First-principles data

crystal	case	theory	remark	result
bare Ir(111) surface	ordered monolayer of the amine C6H7N (R-NH2 → RNH2*, R = phenyl), 5.24 molecules per nm², 2 per cell	rev-vdW-DF2	this kind of calculation missed its lab check; such changes were mostly too negative; not every molecule is bonded to the surface	Φ_coated − Φ_uncoated -2.20 eV
pristine (010) surface of β-Ga2O3	ordered monolayer of the amine C10H6F17N (R-NH2 → RNH2*, R = 1H,1H,2H,2H-perfluorodecyl), 2.91 molecules per nm², 2 per cell	r2SCAN+rVV10 on rev-vdW-DF2 geometries	this kind of calculation missed its lab check; such changes were mostly too negative	WF shift vs. uncoated substrate (flat-band vacuum-level step) -1.35 eV
bare MgO(100)	ordered monolayer of the amine C12H27N (R-NH2 → RNH2*, R = dodecyl), 4.55 molecules per nm², 2 per cell	optB88-vdW on rev-vdW-DF2 geometries	this kind of calculation missed its lab check; such changes were mostly too negative	WF shift vs. uncoated substrate (flat-band vacuum-level step) -1.51 eV
bare Ni(111) surface	ordered monolayer of the carboxylic acid C7HF5O2 (R-COOH → RCOO* + ½ H2, R = pentafluorophenyl), 3.85 molecules per nm², 2 per cell	rev-vdW-DF2	this kind of calculation missed its lab check; such changes were mostly too negative	Φ_coated − Φ_uncoated 0.08 eV
bare Co(0001)	ordered monolayer of the carboxylic acid C19H38O2 (R-COOH → RCOO* + ½ H2, R = octadecyl), 5.44 molecules per nm², 2 per cell	BEEF-vdW on rev-vdW-DF2 geometries	this kind of calculation missed its lab check; such changes were mostly too negative	Φ_coated − Φ_uncoated -1.36 eV
bare Pt(111) surface	ordered monolayer of the phosphonic acid C12H24F3O3P (R-PO(OH)2 → RPO3H* + ½ H2, R = 12,12,12-trifluorododecyl), 4.28 molecules per nm², 2 per cell	BEEF-vdW on rev-vdW-DF2 geometries	this kind of calculation missed its lab check; such changes were mostly too negative	Φ_coated − Φ_uncoated 0.00 eV
bare tetragonal SrTiO3(001), SrO-ended	ordered monolayer of the thiol C6H6S (R-SH → RS* + H*, R = phenyl, H* on a surface anion), 3.3 molecules per nm², 1 per cell	r2SCAN+rVV10 on rev-vdW-DF2 geometries	this kind of calculation missed its lab check; such changes were mostly too negative	WF shift vs. uncoated substrate (flat-band vacuum-level step) 3.11 eV
bare Al(111) surface	ordered monolayer of the thiol C12H23F3S (R-SH → RS* + ½ H2, R = 12,12,12-trifluorododecyl), 4.84 molecules per nm², 1 per cell	optB88-vdW on rev-vdW-DF2 geometries	this kind of calculation missed its lab check; such changes were mostly too negative; noisy by about 0.05 eV; a thicker slab binds a little more weakly	Φ_coated − Φ_uncoated 0.68 eV
unmodified GaN (10-10) surface	ordered monolayer of the thiol C12H10S (R-SH → RS* + H*, R = biphenyl-4-yl, H* on a surface anion), 2.43 molecules per nm², 2 per cell	BEEF-vdW on rev-vdW-DF2 geometries	this kind of calculation missed its lab check; such changes were mostly too negative	WF shift vs. uncoated substrate (flat-band vacuum-level step) -0.68 eV
bare W(110)	ordered monolayer of the carboxylic acid C12H25NO2 (R-COOH → RCOO* + ½ H2, R = 11-aminoundecyl), 4.72 molecules per nm², 1 per cell	rev-vdW-DF2	this kind of calculation missed its lab check; such changes were mostly too negative; a carboxylate has bent over, and binds through its carbon too	Φ_coated − Φ_uncoated -1.96 eV
bare rutile SnO2(110)	ordered monolayer of the carboxylic acid C12H24O2 (R-COOH → RCOO* + H*, R = undecyl, H* on a surface anion), 2.33 molecules per nm², 1 per cell	BEEF-vdW on rev-vdW-DF2 geometries	this kind of calculation missed its lab check; sensitive to the slab's thickness; such changes were mostly too negative	WF shift vs. uncoated substrate (flat-band vacuum-level step) -1.92 eV
unmodified RuO2 (110) surface	ordered monolayer of the thiol C4H10S (R-SH → RS* + H*, R = butyl, H* on a surface anion), 3.4 molecules per nm², 2 per cell	rev-vdW-DF2	this kind of calculation missed its lab check; r2SCAN+rVV10's magnetism here may be an artefact; such changes were mostly too negative; without spin, though the layer may be magnetic	Φ_coated − Φ_uncoated -0.84 eV